Simulation summary

crystal, space group, system, theory, remark, result
β-Si3N4(0001) with 6.0 NH2 and 6.0 NH per nm², -, "band of the umbrella of CH3 bonded to C (2 modes per cell) at the reacting site after the step Ru(dmbd)(CO)3 → Ru(dmbd)(CO)2* + CO (dmbd = 2,3-dimethylbutadiene), 1.5 nm² cell", rev-vdW-DF2, not checked against measurements; the product may have lower forms, "infrared intensity I_⊥ (per cell, field perpendicular to the surface plane) 3.3 km/mol"
AlF3, -, "struck Al lattice atom, α-AlF3, 6 F neighbours, 176-atom supercell at 0 K, PKA direction [1 -0.81 -0.19 0.09], 38° from the closest bond direction, impact parameter 1.0 Å with the F atom 3.4 Å ahead", r²SCAN molecular dynamics, not checked against measurements, stored energy of the relaxed damage for a recoil energy of 42.8 eV 5.42 eV
cubic diamond (C), -, "(B_{C} + Mg_{C}) complex, net charge 0, Cs with pseudo-C3v symmetry", r²SCAN, -, average distance between the defect B atom and 3 neighboring C atoms 1.514 angstrom; net spin magnetic moment 1 Bohr magnetons
hydroxylated monoclinic HfO2(-111) with 2.3×10¹⁴ cm⁻² terminal and 2.3×10¹⁴ cm⁻² bridging OH groups, -, "reaction O-H* + Sb(OEt)3 → O-Sb(OEt)2* + EtOH (first ligand exchange), slab model with a 1.31 nm² lateral cell", rev-vdW-DF2//r²SCAN+rVV10, r2SCAN+rVV10 missed its lab check on barriers; crowded by its periodic images; other bonds change too; the saddle may be that of another motion, "energy barrier measured from the adsorbed state 0.53 eV; transition-state energy relative to the separated reactants -1.55 eV; energy barrier of the reverse surface reaction, from adsorbed products 0.33 eV"
"SiO2 (amorphous, free surface OH: 1.4 nm⁻²)", -, "etch step (*O)SiF3 + HCl(g) → *OH + SiClF3(g) (HCl breaking the last Si-O back bond; once the site has reacted with 2 HF), Si site, reactant r(Si-F) = 1.56, 1.57, 1.58 Å and r(Si-O) = 1.59 Å, rupture of the 1.59 Å bond, A_cell = 1.45 nm²", transition-state theory on r²SCAN+rVV10, "this method missed its lab check on barriers; one patch of a glass that a learned potential made; one site of one small amorphous model; the surface is metastable, as it has a lower form", log10 of the reaction rate per free site in s⁻¹ from the gas phase at 1 Torr and 25 °C -13.1; log10 of the reaction rate per free site in s⁻¹ from the gas phase at 1 Torr and 250 °C -6.7; log10 of the reaction rate per free site in s⁻¹ from the gas phase at 1 Torr and 600 °C -3.2; decadic logarithm of the barrier-crossing rate constant in s⁻¹ from the adsorbed state at 25 °C -9.6; decadic logarithm of the barrier-crossing rate constant in s⁻¹ from the adsorbed state at 250 °C -0.5; decadic logarithm of the barrier-crossing rate constant in s⁻¹ from the adsorbed state at 600 °C 4.3
rutile GeO2, P42/mnm, "vacancy of O, net spin 0 μB at charge +2 and 1 μB at charge +1", HSE, one charge is never the lowest (negative U); such values missed their lab check, "reorganisation energy λ for q = +2, starting at the q = +1 equilibrium geometry 1.38 eV; HR factor, q = +2, starting at the q = +1 geometry 30; effective phonon frequency ħΩ for charge state +2 in the +2/+1 configuration coordinate diagram 40 meV; effective phonon frequency ħΩ for charge state +1 in the +2/+1 configuration coordinate diagram 41 meV; spectral width of the emission at T = 0 K (h⁺ capture, initial q = +1) 0.64 eV"
Ni3Al, "Pm-3m, cubic", "antisite mixing between the sublattices, Bragg–Williams S = 0.49 (1 perfect order, 0 complete disorder), ferromagnetic initial moments, no thermal vibrations, orientationally averaged, spin-up and spin-down channels conducting in parallel", PBEsol + Kubo-Greenwood, "not checked against measurements; spin mixing could raise it; spin-orbit coupling, which is left out, would probably raise it; any ferromagnetism of this host is weak, and may not be real", ρ_res 65.9 μΩ-cm
"single Sr atom on unsupported graphene with a six-carbon hole (one ring) functionalized with F, one per rim atom on all 6 rim atoms", -, at its landing site, r²SCAN+rVV10, this method missed its lab check, perpendicular distance from the mid-plane of the sheet 1.36 angstrom